Simulation summary

r²SCAN gives C$_{2}$Ce$_{6}$Cl$_{3}$N [C2/m] a calculated band gap of 0.00 eV.
r2SCAN+rVV10 gives Rb2AsCl5 [I4mm] an occupied Cl 3p band centre relative to the VBM of -1.92 eV.
r²SCAN gives BSiY [P-6m2] a ⟨ε$_{2}$^inter⟩ (800–2500 nm) of 29.
r2SCAN+U gives Ni$_{5}$O$_{18}$Te$_{3}$Zn$_{4}$ [C2/c] an energy above hull (E$_{hull}$) of 6 meV atom⁻¹, a D$_{calc}$ of 6.20 g/cm^3 and a spin-orbit-corrected formation energy per atom of -1.382 eV per atom.
r²SCAN gives Y2NiPdC [P4/mmm] a ΔH$_{f}$ of -0.61 eV per atom.
r²SCAN predicts that NiSnZn [P4/nmm] has an Im ε$_{inter}$ at ħω = 3 eV of 22 and an Im ε$_{inter}$ at ħω = 5 eV of 8.1.
r²SCAN gives Cu$_{5}$Ni [C2/m] a σ$_{abs}$/V for a small spherical nanoparticle in water at λ = 400–700 nm of 20 μm²/μm³ and a σ$_{abs}$/V for a small spherical nanoparticle in water at λ = 700–1350 nm of 4.2 μm²/μm³.
r2SCAN+rVV10 predicts that AgBaS$_{4}$Ta [P2$_{1}$/m] has a ΔH$_{f}$ of -1.28 eV per atom.
HSE06 predicts that CdScF5 [C2/c] has a calculated min. direct gap of 7.22 eV and a calculated band gap with SOC of 7.21 eV.
r²SCAN gives PdRh$_{2}$Zn$_{9}$ [P4/mmm] a resistivity × MFP, worst axis of 13.9 ×10⁻¹⁶ Ω m².
r²SCAN gives τ-AlMn a Bader volume averaged over Mn sites of 15.7 Å^3 and a Bader volume averaged over Al sites of 12.1 Å^3.
r²SCAN gives Bi$_{7}$Ir$_{3}$O$_{18}$ [Cm] (remark: metallic, and in good metals electrons carry most of the heat) a bulk-to-shear modulus ratio of 1.80, a longitudinal sound velocity of 4.04 km s⁻¹, a v$_{t}$ of 2.28 km s⁻¹, an average sound velocity of 2.54 km s⁻¹, a Debye temperature of 314 K and a κ$_{L}$,min of 0.83 W/(m K).
r2SCAN+rVV10 shifted to the HSE06 gap gives CdCl$_{2}$ [R-3m] a static refractive index n(0) of 1.85, a high-frequency dielectric constant of 3.41, a n(589 nm) of 1.88, a birefringence Δn at long wavelengths of 0.040, a birefringence (λ = 589 nm) of 0.043 and a ν$_{d}$ of 38. As measured, it has a refractive index of 1.85 (at 589 nm, middle principal value).
r²SCAN gives Ag$_{2}$BaO$_{4}$ [I4$_{1}$/a] a rigidity modulus of 30.7 GPa, an elastic modulus of 83.2 GPa, a Poisson ratio of 0.36, a D$_{calc}$ of 6.55 g/cm^3, a modulus of hydrostatic compression of 90.3 GPa and a universal anisotropy factor A$_{U}$ of 1.7.
r²SCAN predicts that tetragonal ErPaN2Se [I4mm] has a splitting of the top two valence bands of 0.00 eV.
r2SCAN+rVV10 predicts that C$_{30}$H$_{28}$Cl$_{2}$N$_{4}$O$_{2}$Pt [P-1] has an electron DOS mass m$_{de}$ of 11 m_0, a CB effective density of states at 300 K of 8.7e+20 cm^-3, an energy offset of the second conduction band from the first of 0.09 eV, a valence-band density-of-states effective mass of 16 m_0, an effective valence band density of states (300 K) of 1.7e+21 cm^-3 and a splitting of the top two valence bands of 0.11 eV.